Formula  Symmetry  System  measured  Method  Remark  Result
yttrium aluminum selenide (YAlSe$_3$)  No. 155  ε$_{biax}$ = -1% in the (0001) plane  -  DFT-PBEsol  -  volume 23.9 Å³ per atom
cubic Mg$_2$Ge  -  -  band gap 0.57 eV  HSE06@PBE  -  calculated band gap 0.54 eV
Bi1 Ge1 S4 Sb1  No. 119  -  -  MACE-MPA-0 (machine-learned potential)  -  volume 24.5 Å³ per atom
indium iron oxide (InFeO$_3$)  No. 221  -  -  DFT-PBEsol  without LO-TO splitting  top optical phonon 621 cm⁻¹
As1 Ga2 In4 Sb5  No. 156  -  -  vdW-DF-C09  -  energy of formation -0.07 eV per atom
VAg3  Pm-3m  -  -  MACE-MPA-0 (machine-learned potential)  -  volume 17.7 Å³ per atom
Fe-Co compound Fe$_5$Co$_2$  No. 69  -  -  DFT-PBEsol  doubtful  density of states within about 0.2 eV of the Fermi level 0.855 states/eV per atom
In1 S3 Sc3 Se3  No. 160  -  -  PET-OMAD-S+D3(BJ) (machine-learned potential)  -  elastic constant C44 12.40 GPa; Poisson's ratio (Hill average) 0.304
ordered Cd$_{0.25}$Zn$_{0.75}$O  No. 156  +1.5% equibiaxial strain in (0001), other strain components zero  -  DFT-PBE  -  energy relative to the unstrained cell 4.244 meV/atom; mean in-plane stress, positive in tension 3.498 GPa
ordered Al$_{0.5}$Ga$_{0.5}$As$_{0.5}$P$_{0.5}$  No. 25  +2.4% equibiaxial strain in (010), other strain components zero  -  DFT (r2SCAN)  -  mean distance to the nearest neighbour 2.435 Å; shortest distance from As to its first shell of neighbours 2.468 Å; longest distance from As to its first shell of neighbours 2.488 Å
indium aluminum arsenide (In$_2$AlAs$_3$)  No. 156  ε_[11-20] = -2.4%, uniaxial  -  DFT-PBEsol  -  volume 26.0 Å³ per atom
ordered PbS$_{0.5}$Te$_{0.5}$  No. 25  ε$_{biax}$ = +1.5% in the (100) plane  -  DFT-PBE  -  hole mass (harmonic mean over directions) 0.138 m_e